RPBE//rev-vdW-DF2 predicts that the reaction Zr(MeCp)* → Zr(cyclo[C(CH2)CHCHCHCH])* + H* on Si-terminated ZrSi2(021) (axes c < a < b) (remark: this method puts whole depositions too far uphill) has a reaction energy (each species adsorbed separately) of 0.04 eV.

ωB97M-V//r2SCAN+rVV10 predicts that the reaction O-H* + Hf(MeCp)2Me(OMe) → O-Hf(MeCp)2(OMe)* + CH4 (Hf(MeCp)2Me(OMe) = methoxo(methyl)bis(methylcyclopentadienyl)hafnium) at a full inhibitor layer of butylphosphonic acid (bound by BuPO3H2 + OH* → PC4H10O3* + H2O; 3.4 per nm²) on amorphous SiO<sub>2</sub> with 4.1 OH per 100 Å² of surface (1.45 nm² cell) (remark: not checked against measurements; from a constrained structure, not a true saddle; one patch of a glass that a learned potential made; the slab has a lower form) has a transition-state energy (relative to the separated reactants) of 3.43 eV, an activation barrier (from the adsorbed state) of 4.59 eV and a shift of the transition-state energy by the inhibitor (inhibited less uninhibited surface, each at its best site) of 4.04 eV.

HISS gives (O<sub>2</sub>)_i in a-Ga<sub>2</sub>O<sub>3</sub> (at a site beside a void where it rests at charge 0 as a triplet O2 molecule, with O bonded to no metal, and O bonded to no metal, Fermi level at the conduction band minimum, against O2 gas) (remark: a learned potential made the glass; not checked against measurements, and a related check on crystals missed; without dispersion; one site in one model) a formation energy (charge 0) of 1.32 eV, a formation energy (charge -1) of -0.13 eV and a formation energy (charge -2) of -1.61 eV.

RPBE//rev-vdW-DF2 gives H<sub>2</sub> adsorbed on (111)-oriented rhodium after prior adsorption of 1.3 C₅H₅ groups per nm² (1.57 nm² cell) (remark: the same calculation in rev-vdW-DF2 missed its lab check on clean surfaces; it may split as it lands; the clean surface's cell may differ in width) a change in adsorption energy from the clean surface (positive if weaker) of 0.09 eV.